Simulation summary

Q: What does GGA-PBEsol give for a neutral Co vacancy in Mo2CoNi [I4/mmm] (32-atom cell)?
A: The near-Fermi-level density of states (DOS, window half-width ≈ 0.4 eV) is 0.894 states/eV per atom, the near-EF spin polarization is 3.67 %, the net μ_spin per cell is 2.499 Bohr magnetons and the maximum atom-resolved spin moment is 0.393 Bohr magnetons.

Task: estimate the r2SCAN meta-GGA result for ditungsten carbide (W2C) [Pbcn].
Answer: near-Fermi-level density of states (DOS, window half-width ≈ 0.4 eV) 0.465 states/eV per atom

Q: What does HSE06 hybrid DFT give for Zn at the Ag position in AgCuGa4 [P4/mmm] (1 out of 4)?
A: The near-Fermi-level density of states (DOS, window half-width ≈ 0.4 eV) is 0.252 states/eV per atom.

Task: estimate the GGA-PBEsol result for Mn2NiPd9Ga2 [Cm] (close pair).
Answer: near-Fermi-level density of states (DOS, window half-width ≈ 0.4 eV) 0.859 states/eV per atom, near-EF spin polarization 3.72 % and maximum atom-resolved spin moment 3.798 Bohr magnetons

Task: estimate the r2SCAN meta-GGA result for Rh4Co [I4/m].
Answer: near-Fermi-level density of states (DOS, window half-width ≈ 0.4 eV) 1.209 states/eV per atom, near-EF spin polarization -4.92 % and maximum atom-resolved spin moment 2.243 Bohr magnetons

Task: estimate the r²SCAN+SOC result for vanadium at the Cu position in Cu3AsS4 [P-43m] (1 out of 12).
Answer: near-Fermi-level density of states (DOS, window half-width ≈ 0.4 eV) 0.315 states/eV per atom

Task: estimate the r2SCAN meta-GGA result for a neutral Al antisite on the Sn site in La5Al2Sn [I4/mcm] (supercell of 32 atoms).
Answer: near-Fermi-level density of states (DOS, window half-width ≈ 0.4 eV) 1.018 states/eV per atom

Q: What does OFR2 give for a neutral Nb vacancy in NbNi2Sn [Fm-3m] (32-atom cell) (remark: doubtful)?
A: The near-Fermi-level density of states (DOS, window half-width ≈ 0.4 eV) is 0.578 states/eV per atom.

Q: What does r²SCAN+SOC give for Au at the Ta position (6-fold site) in Ta4AlC3 [P6_3/mmc] (x_Au = 3.12%)?
A: The near-Fermi-level density of states (DOS, window half-width ≈ 0.4 eV) is 0.278 states/eV per atom.

Task: estimate the r2SCAN meta-GGA result for La2CrGa6 [Fm-3m] (remark: not the ground state).
Answer: near-Fermi-level density of states (DOS, window half-width ≈ 0.4 eV) 0.368 states/eV per atom, near-EF spin polarization 3.72 % and maximum atom-resolved spin moment 2.970 Bohr magnetons

Task: estimate the DFT-LDA result for BaPdGa6 [P4/mmm].
Answer: near-Fermi-level density of states (DOS, window half-width ≈ 0.4 eV) 0.331 states/eV per atom

Q: What does HSE03 give for Ba4SrGaAl5 [P-6m2]?
A: The near-Fermi-level density of states (DOS, window half-width ≈ 0.4 eV) is 0.583 states/eV per atom.

Q: What does r2SCAN meta-GGA give for Ti3CrN4 [R-3m]?
A: The near-Fermi-level density of states (DOS, window half-width ≈ 0.4 eV) is 0.355 states/eV per atom, the near-EF spin polarization is -14.12 % and the maximum atom-resolved spin moment is 2.378 Bohr magnetons.

Q: What does r2SCAN meta-GGA give for Cd substituting for Au in TaFe4Au [F-43m] (1 in 4)?
A: The near-Fermi-level density of states (DOS, window half-width ≈ 0.4 eV) is 0.719 states/eV per atom, the near-EF spin polarization is -35.62 %, the net μ_spin per cell is 34.92 Bohr magnetons and the maximum atom-resolved spin moment is 2.529 Bohr magnetons.

Task: estimate the TM result for Zn at the Ga position in MgLa2Ga2 [P4/mbm] (1 out of 12).
Answer: near-Fermi-level density of states (DOS, window half-width ≈ 0.4 eV) 1.081 states/eV per atom

Q: What does r2SCAN meta-GGA give for a neutral missing Mg atom (next to 12 Mg) in Mg14GaSn [P-6m2] (supercell of 32 atoms)?
A: The near-Fermi-level density of states (DOS, window half-width ≈ 0.4 eV) is 0.399 states/eV per atom.

Task: estimate the r²SCAN-L result for Lu at the Sb position (site 1 of 3) in hexagonal Sb2Te (1 out of 24).
Answer: near-Fermi-level density of states (DOS, window half-width ≈ 0.4 eV) 0.247 states/eV per atom

Q: What does GGA-PBEsol give for Hf at the Ti position in Ti2MoGe6 [C222] (1 out of 8)?
A: The near-Fermi-level density of states (DOS, window half-width ≈ 0.4 eV) is 0.358 states/eV per atom.

Q: What does HSE06 hybrid DFT give for Mg6La2Si3 [P31m]?
A: The near-Fermi-level density of states (DOS, window half-width ≈ 0.4 eV) is 0.148 states/eV per atom.

Q: What does r2SCAN meta-GGA give for a neutral Ca interstitial in CaAu6Ge2 [P4/mmm] (36-atom cell)?
A: The near-Fermi-level density of states (DOS, window half-width ≈ 0.4 eV) is 0.293 states/eV per atom.

Q: What does HSE12s give for In at the Sn position in PdNi2Sn [P4/mmm] (x_In = 12.5%)?
A: The near-Fermi-level density of states (DOS, window half-width ≈ 0.4 eV) is 0.473 states/eV per atom.

Q: What does DFT-LDA give for CaMg3Al8 [P3m1]?
A: The near-Fermi-level density of states (DOS, window half-width ≈ 0.4 eV) is 0.427 states/eV per atom.

Q: What does GGA-PBEsol give for Ti5Mo2C7 [R-3m]?
A: The near-Fermi-level density of states (DOS, window half-width ≈ 0.4 eV) is 0.286 states/eV per atom.

Q: What does DFT-LDA give for W substituting for Sn in RuSn2 [I4/mcm] (25% W)?
A: The near-Fermi-level density of states (DOS, window half-width ≈ 0.4 eV) is 0.590 states/eV per atom.